Q: What does PET-MAD-S 1.6 (machine-learned potential) give for the (100) surface of IrAsTe (space group P21/c) (12.4 Å film)?
A: The specific surface energy is 0.8 J m⁻².

Q: What does HSE06 hybrid DFT give for the (11-20) surface of CdSnAsSb (space group R3m) (4.4 Å film) (remark: doubtful: it includes the strain energy of another functional's geometry)?
A: The specific surface energy is 0.4 J m⁻².

Q: What does PET-MAD-S 1.6 (machine-learned potential) give for IrAl₃(001) surface (space group No. 63) (12.7 Å thin film)?
A: The specific surface energy is 2.0 J m⁻².

Q: What does rVV10 give for a substitutional Cl impurity at the Se site (Cl_Se) (site 4 of 4) in TiSnPt₂Se₈ (space group No. 2) (1 out of 16)?
A: The ΔE_sub is -1.3 eV.

Task: estimate the HSE12 result for a 2D form of Cu₂ZrS₃.
Answer: EA 4.3 eV

Q: What does HSE06 hybrid DFT give for a neutral Zr vacancy (site 5 of 5) in Zr4CN3 (space group P-1) (32-atom cell, from the pure elements) (remark: doubtful: it includes the strain energy of another functional's geometry)?
A: The defect formation enthalpy ΔH_f is 3.2 eV.

Task: estimate the DFT (PBEsol) result for Ti4CdCu (space group Pmmn).
Answer: atomic volume 16 A^3/atom

Q: What does optPBE-vdW give for a neutral vacant Ag site (Va_Ag) (site 1 of 3) in Ag₅Al (space group No. 59) (calculated in a cell of 24 atoms)?
A: The average DOS within approximately ±0.4 eV of the Fermi level is 0.309 states/eV per atom.

Task: estimate the r2SCAN meta-GGA result for Pd₂Pt₆Si (space group No. 71).
Answer: volumetric mass density 17.50 g/cm³, mean nearest-neighbor separation 2.700 Å, length of lattice vector a 3.901 Å, unit-cell parameter b 8.239 Å, c-axis lattice parameter 8.334 Å and mean Pd–neighbor distance (12 nearest neighbors) 2.777 Å

Q: What does DFT (PBEsol) give for a substitutional W impurity at the Cr site (W_Cr) in Z-phase NbCrN (1 out of 8)?
A: The ΔE_sub is 0.2 eV.

Task: estimate the r2SCAN meta-GGA result for the (001) surface of Pt2Cu (space group I4/mmm) (5.6 Å film).
Answer: vacuum work function 5.8 eV

Task: estimate the r2SCAN meta-GGA result for Cs₂TaI₆(111) surface (space group No. 225) (6.6 Å thin film).
Answer: average DOS within approximately ±0.2 eV of the Fermi level 1.215 states/eV per atom

Task: estimate the TM result for delafossite PdCoO2 (space group R-3m).
Answer: average DOS within approximately ±0.4 eV of the Fermi level 0.215 states/eV per atom

Task: estimate the HSE06 hybrid DFT result for TaNi2Ga (space group Fm-3m).
Answer: calculated VBM–CBM gap 0.0 eV

Q: What does mBEEF give for P substituting for Sb in Ga4N2AsSb (space group P-4m2) (1 in 4) (remark: doubtful)?
A: The average DOS within approximately ±0.4 eV of the Fermi level is 0.120 states/eV per atom.

Q: What does DFT (PBEsol) give for a neutral Li interstitial (Liᵢ) in Al₅As₄Sb (space group No. 44) (calculated in a cell of 30 atoms)?
A: The calculated widest DOS gap near the Fermi level E_F is 0.735 eV and the calculated highest occupied to lowest unoccupied eigenvalue gap is 0.000 eV.